Computed values

Crystal  Space group  Case  Theory  Remark  Result
hexagonal GaN  -  P-Fe pair (PN–FeGa), charge 0, spin 5/2, about C3v symmetry, nucleus: Ga with 4 N at 1.93 to 1.96 Å, 2.94 Å from the atom with the most spin, mean of 3 alike  DD-PBE0 on HSE06 geometries  -  ⁶⁹Ga quadrupole coupling constant -6.67 MHz; spin-up minus spin-down electron count in the atom's Voronoi cell 0.008 electrons
Si(110) with every atop Si site capped by one H atom  -  ordered monolayer of the alkyne C6H10 (Si-H* + R-C≡CH → Si-CH=CHR*, R = butyl), 3.19 molecules/nm², 2 per cell  rev-vdW-DF2  this kind of calculation missed its lab check  film thickness from the topmost atom of the uncoated substrate to the topmost atom of the monolayer, ignoring hydrogen 5.2 Å
AlN(10-10), with one NH2 on each top Al and one H on each top N  -  band of the Hf-N stretch of NH bonded to Al and Hf (one mode per cell) at the reacting site after the step N-H* + N-Hf(NH2)3* → (N)2Hf(NH2)2* + NH3 (earlier: HfCl4 binds at N-H and loses Cl as HCl, then NH3 replaces the grafted group's Cl with NH2, releasing HCl (three times)), 0.9 nm² cell  PBEsol  not checked against measurements; the product may have lower forms; less sure, as it couples to atoms that were held; rough, from few k-points  infrared intensity per cell, sum of the two in-plane polarizations 35 km/mol
a-In-Zn-O (cation ratio In:Zn = 5:1)  -  O atom (bonded to 4 In; 3.26 Å from the defect) at an O vacancy (charge 0; the missing O was bonded to 3 In; nearest metals In at 2.3 Å, In at 2.3 Å, In at 2.4 Å, In at 2.8 Å and In at 3.2 Å)  r²SCAN  not checked against measurements; a learned potential made the glass; with the core hole its sign may differ  O 1s XPS binding energy shift (initial-state approximation) referenced to the mean of all O sites in the defect-free film 0.51 eV; O 1s binding energy shift without final-state effects, relative to the same atom in the absence of the defect 0.05 eV
hafnon (HfSiO4)  -  Ni atom occupying a Hf lattice site (NiHf), total spin moment of 3 μB in the -1 charge state and 2 μB in the -2 charge state  HSE06  such values missed their lab check  luminescence band width at 0 K for capture of an electron by the defect with charge -1 0.57 eV; 0 K emission peak width (FWHM) for capture of a VBM hole by the -2 charge state 0.49 eV
heavily manganese-doped 3C-SiC (F-43m, doping concentration 1.5×10²¹ cm⁻³, 3.12% C-site substitution)  -  neutral-dopant supercell, cell held at the pristine r2SCAN lattice, mirror-only site symmetry, spin-orbit coupling omitted  TASK on r²SCAN geometries  not checked against measurements; another form is close in energy, and other methods may prefer it  EV(doped) − EV(undoped) with the host cores aligned -0.183 eV; unfolded spectral weight of the valence band maximum 61 %; proportion of the VBM wavefunction residing on Mn 18 %; spin splitting at the top of the valence band (E_minority − E_majority) -0.277 eV; EC(doped) − EC(undoped) with the host cores aligned 0.240 eV; band-unfolding weight of the CBM state 66 %
tetragonal WSi2  I4/mmm  Bi atom occupying a Si lattice site (BiSi)  r²SCAN  -  Bi Bader charge 0.01 e; magnetic moment on the Bi atom 0 Bohr magnetons; relaxation volume 13.5 Å3; minimum Bi-W distance 2.67 Å; minimum Bi-Si distance 2.73 Å
β-Si3N4(0001) with 6.0 NH2 and 6.0 NH per nm²  -  reaction N-Zr(NH2)2(NMe2)* + NH3 → N-Zr(NH2)3* + HNMe2 (co-reactant's ligand exchange; following N-H* + Zr(NMe2)4 → N-Zr(NMe2)3* + HNMe2 and then N-Zr(NMe2)3* + NH3 → N-Zr(NH2)(NMe2)2* + HNMe2 and then N-Zr(NH2)(NMe2)2* + NH3 → N-Zr(NH2)2(NMe2)* + HNMe2; the grafted Zr is bonded to one N, one NH and one NH2 of the surface), 1.50 nm² cell  transition-state theory on rev-vdW-DF2//r²SCAN+rVV10  r2SCAN+rVV10 missed its lab check on barriers; the products lie above the transition state  log10(r/s⁻¹) per free site from the gas at 1 Torr and 100 °C 0.3; log10(r/s⁻¹) per free site from the gas at 1 Torr and 200 °C 0.7; log10(r/s⁻¹) per free site from the gas at 1 Torr and 300 °C 0.9; log10(r/s⁻¹) per free site from the gas at 1 Torr and 400 °C 1.1; log10 of the rate constant (s⁻¹) for reaction from the adsorbed state at 100 °C 3.0; log10 of the rate constant (s⁻¹) for reaction from the adsorbed state at 200 °C 5.0